Relaxed structures from a DFT study of one impact of a neutral 25 eV Ar atom on bare amorphous Al2O3; incident along the normal, aimed at a point 0.1 Å from the middle of the widest gap between the top atoms, on a line that passes 0.60 Å from O 1.6 Å below the top and 1.78 Å from Al 1.7 Å below the top

They can include metastable forms, forms that only their symmetry keeps from distorting, and reference structures, such as a clean host or a free molecule. Many lattices were held, and may come from another functional. Learned potentials proposed many of the starting structures, and made any amorphous part.

A slab after an impact (72 Al, 12 H and 114 O atoms), relaxed in r2SCAN with the first 60 atoms held:
198
Lattice="10.2898 10.699 0 -10.437 10.699 0 0 0 24.1" pbc="T T F"
H 0.559 4.656 2
H 0.485 15.355 2
H -0.83 11.412 2.199
H 9.533 11.412 2.199
H -4.731 10.403 2.731
H 5.632 10.403 2.731
O 0.467 5.129 2.829
O -0.616 10.666 2.761
O 9.748 10.666 2.761
O 0.393 15.828 2.829
H -1.147 6.821 3.071
H -1.221 17.52 3.071
O -5.282 10.394 3.52
O 5.081 10.394 3.52
H -4.587 14.024 3.611
H 5.776 14.024 3.611
O -1.696 6.339 3.703
H -9.363 10.731 3.696
H 1 10.731 3.696
O -1.77 17.038 3.703
O -0.469 2.857 3.856
O -3.055 9.059 3.923
O 7.309 9.059 3.923
O -0.542 13.556 3.856
O -3.043 11.811 4.008
O 7.321 11.811 4.008
O -5.227 13.43 4.013
O 5.137 13.43 4.013
O 2.407 3.369 4.13
Al -0.915 4.684 4.081
Al 1.776 5.05 4.104
O 2.843 6.349 4.106
Al -1.723 10.293 4.097
Al 8.641 10.293 4.097
O 2.334 14.068 4.13
Al -0.988 15.383 4.081
Al 1.702 15.749 4.104
O 2.77 17.048 4.106
O -8.729 11.228 4.281
O 1.634 11.228 4.281
Al 1.059 2.227 4.485
Al 0.985 12.926 4.485
O -2.481 4.029 4.639
Al -4.743 11.76 4.626
Al 5.621 11.76 4.626
O -2.555 14.728 4.639
O -0.754 8.793 4.656
O -0.828 19.492 4.656
Al -1.891 2.212 4.85
Al -4.665 9.097 4.78
Al 5.698 9.097 4.78
Al -1.964 12.911 4.85
Al -2.292 7.673 4.858
Al -2.366 18.371 4.858
O -6.587 9.044 5.201
O 3.776 9.044 5.201
O 0.419 4.942 5.326
Al -6.573 13.875 5.336
Al 3.79 13.875 5.336
O 0.345 15.641 5.326
Al 3.116 7.416 5.391
O -1.062 11.404 5.438
O 9.323 11.415 5.411
Al 3.007 18.118 5.413
Al -7.441 10.64 5.505
Al 2.932 10.638 5.464
O -6.4 12.056 5.506
O 3.962 12.066 5.494
O -4.038 7.554 5.61
O 6.33 7.559 5.558
O -4.385 10.425 5.977
O 5.947 10.428 5.991
O 5.067 15.026 6.039
Al -3.485 4.12 6.086
Al -3.556 14.876 6.126
O 0.818 2.318 6.23
O 1.564 7.663 6.222
O 0.736 13.027 6.226
O -5.303 14.901 6.166
Al -0.174 19 6.183
Al -0.135 8.262 6.267
O 1.478 18.359 6.311
O -1.48 7.047 6.382
O -1.442 17.806 6.386
O 7.464 13.181 6.465
O -2.829 13.268 6.538
O 2.749 4.038 6.617
O 2.675 14.74 6.609
Al 0.215 0.6 6.748
O -6.338 6.71 6.708
O 4.037 6.672 6.68
Al 0.979 3.999 6.784
Al 0.129 11.285 6.778
Al 0.888 14.709 6.775
O 1.95 10.724 6.921
O -8.429 10.668 6.972
Al 5.836 6.885 7.198
Al -4.663 7.04 7.235
O -3.18 16.232 7.166
O -0.496 20.331 7.266
O -0.36 9.624 7.367
O -2.987 5.144 7.471
Al 3.916 15.658 7.53
Al 4.004 4.948 7.601
Al -4.436 10.179 7.698
Al 5.857 10.153 7.719
Al -1.513 16.729 7.795
Al -1.252 6.062 7.858
Al 1.924 7.189 7.907
Al 8.022 12.541 7.979
Al -2.3 12.573 8.026
O -0.273 15.337 8.016
Al 1.738 17.966 8.041
O -0.157 4.583 8.065
O -0.58 1.388 8.17
O 6.276 8.423 8.162
O -4.121 8.45 8.222
O -0.603 12.191 8.19
O 0.145 7.34 8.281
O -5.927 10.627 8.535
O -3.104 11.074 8.475
O 7.138 11.125 8.506
O 4.803 14.185 8.455
O 2.447 5.644 8.592
O -5.096 5.905 8.63
Al 2.567 10.497 8.611
O 4.376 10.542 8.612
O 2.371 16.399 8.561
O 0.04 18.12 8.588
O 5.154 5.996 8.651
Al -7.815 10.431 8.718
O -5.85 14.198 8.68
O 2.5 8.597 8.782
Al -3.933 4.284 8.933
O -7.794 8.592 8.888
Al -0.399 19.807 8.957
Al -0.037 9.031 9.097
O -2.621 3.035 9.224
O -8.11 12.251 9.218
O 2.443 12.518 9.212
Al 0.709 12.291 9.444
O -2.83 13.529 9.434
Al 0.58 1.398 9.536
O 0.914 10.543 9.472
O -1.884 16.562 9.529
O -9.601 10.351 9.586
O -1.614 6.066 9.651
Al 6.877 8.359 9.846
O -1.766 9.022 9.822
O 8.496 9.139 9.828
Al -6.929 13.363 9.825
Al 3.892 13.454 9.812
Al -4.499 13.997 9.839
Al -3.474 8.348 9.914
Al -0.56 15.348 9.919
Al -0.444 4.53 9.962
Al -2.506 10.617 10.151
Al 7.623 10.683 10.201
O -0.066 2.81 10.29
Al -5.553 10.799 10.316
O -0.042 13.634 10.259
Al 2.349 16.231 10.324
Al 2.351 5.401 10.36
Al 5.067 6.092 10.377
Al -5.383 5.904 10.467
Al 4.658 10.694 10.463
O -5.421 12.553 10.503
Al 2.545 8.374 10.575
O 6.175 9.801 10.621
O -4.065 9.902 10.612
O 3.562 15.052 10.621
O -4.066 4.699 10.666
O 0.754 8.261 10.737
Al -7.695 8.485 10.717
O 4.865 12.362 10.701
Al -1.831 2.695 10.85
O 2.979 3.916 10.843
O 0.694 5.584 10.821
O 0.68 16.265 10.836
O 3.421 6.766 10.858
O -4.048 7.068 10.874
O 6.421 7.081 10.866
O -6.988 10.056 10.866
Al -1.69 13.329 10.911
O -4.377 15.386 10.901
O 3.42 17.58 10.857
O 3.317 9.806 11.042
Al -0.366 6.986 11.105
Al -2.693 5.771 11.239
O -1.805 11.683 11.247
O 8.338 11.767 11.249
Al -2.742 16.443 11.158
O -1.648 4.295 11.427
O -1.755 14.95 11.438
O 1.071 18.909 11.473
Al -0.09 17.706 11.565
O -1.664 17.516 12.081
O -1.681 6.883 12.152
